Simulation summary

compound  system  theory  remark  result
wurtzite GaN co-doped with Mg (8.33% of cation sites) and Si (8.33% of cation sites)  film orientation (0001), biaxial strain -2%, one Ga40Mg4Si4N48 SQS, switching path: uniform, via layered hexagonal  r2SCAN  not checked against measurements  switching barrier 638.8 meV per formula unit; energy of the reversed state relative to the start, with the dopants left in place 2.2 meV per formula unit; spontaneous polarization (half the charge switched along c) 142.6 μC/cm²
polar orthorhombic (Pca21) HfO2 with Y on 6.25% of the cation sites and Mo on 3.12% of the cation sites  stress-free, one quasi-random Hf29Y2MoO64 cell, uniform polarization reversal with oxygen crossing the cation planes, through Pbcm  r2SCAN+rVV10  not checked against measurements  switching barrier 159.5 meV per formula unit; energy of the reversed state relative to the start, with the dopants left in place 1.7 meV per formula unit; spontaneous polarization (half the charge switched along c) 67.9 μC/cm²
wurtzite Al0.67Sc0.33N with 2.08% Si on the cation sublattice and 2.08% C on the anion sublattice  stress-free, single Al31Sc16SiCN47 special quasirandom structure, lowest-barrier path found without constraints for polarization reversal in 48 formula units  r2SCAN  not checked against measurements  switching barrier 56.1 meV per formula unit
wurtzite ZnO co-doped with Li (4.17% of cation sites) and B (4.17% of cation sites)  no applied stress, one quasirandom Zn44Li2B2O48 supercell, single-domain homogeneous reversal by way of the h-BN-type structure  r2SCAN  not checked against measurements  switching barrier 126.8 meV per formula unit; energy of the reversed state relative to the start, with the dopants left in place -2.1 meV per formula unit; spontaneous polarization (half the charge switched along c) 87.2 μC/cm²
w-GaN:Gd with Gd at 33.3% of cation sites  film orientation (0001), biaxial strain +1%, one Ga32Gd16N48 SQS, switching path: uniform, via layered hexagonal  HSE06 on r2SCAN+rVV10 geometries  not checked against measurements  switching barrier 319.2 meV per formula unit
wurtzite GaN co-doped with Sr (12.5% of cation sites) and Hf (12.5% of cation sites)  no applied stress, one quasirandom Ga36Sr6Hf6N48 supercell, single-domain homogeneous reversal by way of the h-BN-type structure  LDA  not checked against measurements  switching barrier 312.1 meV per formula unit; energy of the reversed state relative to the start, with the dopants left in place -5.5 meV per formula unit; spontaneous polarization (half the charge switched along c) 120.6 μC/cm²
polar orthorhombic (Pca21) HfO2 with N on 3.12% of the anion sites and compensating vacancies on 1.56% of the O sites  (111) film at -2% biaxial strain, Hf32O61N2 cell, lowest unconstrained path found for polarization reversal in 32 formula units  LDA  not checked against measurements  switching barrier 42.0 meV per formula unit
cation–anion codoped Pca2₁ ZrO2 (V on 3.12% of cation sites, N on 1.56% of anion sites)  zero stress, single Zr31VO63N SQS, homogeneous polarization switching via Pbcm, O ions crossing the cation planes  LDA  not checked against measurements  switching barrier 123.5 meV per formula unit; energy of the reversed state relative to the start, with the dopants left in place 0.1 meV per formula unit; spontaneous polarization (half the charge switched along c) 67.8 μC/cm²